Calculated properties

When a (111) film of AlCu3 (about 8 Å thick) is calculated with revPBE (remark: doubtful), the density of states within about 0.2 eV of the Fermi level is 0.387 states/eV per atom.